Calculated properties

Br2ClZr in Amm2 by HSE06+D3(BJ) => theoretical widest gap near the Fermi level 1.522 eV, theoretical gap between filled and empty levels 0.986 eV
clinopyroxene CaGe2O6Zn, substitutional gallium impurity at the germanium site, site fraction 1/8 by DFT-PBEsol => theoretical widest gap near the Fermi level 2.472 eV, theoretical gap between filled and empty levels 0.000 eV
MgCd2Cl6 in C2/m, sheet, 1 layer by r2SCAN+D3(BJ) => mean electron mass 0.52 electron masses
NiAg8 in I4/mmm, neutral O interstitial, 27-atom cell by DFT (LDA) => density of states within about 0.4 eV of the Fermi level 0.445 states/eV per atom, net spin moment of the cell 0.000 μB, largest spin moment on one atom 0.000 μB